DFT results

According to HSE06 ΔSCF on r2SCAN+rVV10 geometries, a Co atom (bonded to 7 C) of intact adsorbed CoCp(CO)2 on fluorinated monoclinic HfO2(-111), with 18.3 F per nm² (coverage 0.76 per nm²) (remark: its lab check passed, but had no case like this; the surface is metastable, as it has a lower form; its calibration, in a metal, may not carry over; a bond of the surface opens; less sure for a transition metal in a compound) has a core-level Co 2p3/2 binding energy (from the vacuum level of the adsorbate-free surface, calibrated to one measured line) of 786.90 eV.
According to PBEsol ΔSCF on r2SCAN+rVV10 geometries, a Co atom (bonded to 4 C and Co) of intact adsorbed dicobalt hexacarbonyl tert-butylacetylene on bare β-Si3N4 (0001) surface (surface concentration Γ = 0.67 nm⁻²) (remark: its lab check passed, but had no case like this; the surface is metastable, as it has a lower form; partly dissociated, with a bond stretched by over 18%; its calibration, in a metal, may not carry over; at best metastable, as a reacted form is lower; a bond of the surface opens; less sure for a transition metal in a compound) has a core-level Co 2p3/2 binding energy (from the vacuum level of the adsorbate-free surface, calibrated to one measured line) of 785.99 eV.